DFT results

Q: What does RPBE-D3//r²SCAN+rVV10 give for NH3 on an AlN(0001) slab with OH on three out of four top Al atoms and H2O on the others (1.00 intact molecules per nm²) (remark: not checked against measurements; the slab has an unscreened polarization field; the surface is metastable, as it has a lower form; at best metastable, as a reacted form is lower in r2SCAN+rVV10)?
A: The adsorption energy (negative if bound) is -0.43 eV.

Q: What does HSE06-D3//r²SCAN+rVV10 give for atomic H adsorbed on hydroxylated monoclinic HfO2(-111), with 2.3 terminal OH, 2.3 bridging OH and 2.3 H2O per nm² (coverage 0.76 per nm²) (remark: not checked against measurements; the program warned about an electronic state)?
A: The adsorption energy (negative if bound) is -0.55 eV and the adsorption energy (against half a free H2 molecule) is 1.72 eV.

Q: What does rev-vdW-DF2//r²SCAN+rVV10 give for O2 adsorbed on bare α-quartz SiO2(0001), closed by siloxane bridges (coverage 0.70 per nm², intact) (remark: not checked against measurements)?
A: The adsorption energy (negative if bound) is -0.10 eV.

Task: estimate the ωB97M-V//r²SCAN+rVV10 result for phenol adsorbed on fluorinated α-Al2O3(0001), with 15.3 bridging F per nm² (coverage 0.73 per nm², intact) (remark: not checked against measurements).
Answer: adsorption energy (negative if bound) -0.50 eV

Task: estimate the optB88-vdW//rev-vdW-DF2 result for cyclo[CH2CH2CH2CH2CH2] adsorbed on Ir(111) (remark: the same calculation in rev-vdW-DF2 missed its lab check).
Answer: adsorption energy (negative if bound) -0.70 eV and formation energy (against CH4(g) and H2(g)) 2.78 eV

Q: What does HSE06-D3//r²SCAN+rVV10 give for AlMe2Cl adsorbed on β-Si3N4(0001) with 6.0 Cl and 6.0 NH per nm² (coverage 0.67 per nm², intact) (remark: not checked against measurements; counts from the monomer, though the vapour can be largely dimers; at best metastable, as a reacted form is lower in r2SCAN+rVV10)?
A: The adsorption energy (negative if bound) is -0.51 eV.

Q: What does rev-vdW-DF2 give for SiH2(NMe2)2 adsorbed on bare Ru(0001) (coverage 0.99 per nm², intact) (remark: the same calculation in r2SCAN+rVV10 missed its lab check; at best metastable, as a reacted form is lower in r2SCAN+rVV10)?
A: The adsorption energy (negative if bound) is -0.99 eV.

Q: What does rev-vdW-DF2//r²SCAN+rVV10 give for SiH2I2 adsorbed on a bare amorphous InGaZnO4 slab (0.86 intact molecules per nm²) (remark: not checked against measurements; one small patch, and a learned potential made the glass; at best metastable, as a reacted form is lower in r2SCAN+rVV10)?
A: The adsorption energy (negative if bound) is -1.28 eV.

Task: estimate the RPBE//rev-vdW-DF2 result for the SiHF3/Mo(111) adsorption system (remark: the same calculation in rev-vdW-DF2 missed its lab check; some starts fell apart, so it may be short-lived).
Answer: adsorption energy (negative if bound) 0.13 eV and formation energy (against HF(g), SiH4(g) and H2(g)) -3.39 eV

Task: estimate the HSE06-D3//r²SCAN+rVV10 result for GaMe3 adsorbed on Si(110), with one H on each top Si atom (0.80 intact molecules per nm²) (remark: not checked against measurements).
Answer: adsorption energy (negative if bound) -0.51 eV

Task: estimate the optB88-vdW//rev-vdW-DF2 result for SiH2I2 on Si-terminated CoSi2(111) with 16.1 preadsorbed Si atoms per nm² (lateral cell area: 1.12 nm²) (remark: the same calculation in rev-vdW-DF2 missed its lab check on clean surfaces).
Answer: adsorption energy (negative if bound) -0.62 eV and change in adsorption energy from the clean surface (positive if weaker) 0.01 eV

Q: What does rev-vdW-DF2 give for CH4 on δ-Ni2Si(100), Ni-terminated, in the b < a < c axis setting (remark: this method missed its lab check)?
A: The adsorption energy (negative if bound) is -0.25 eV.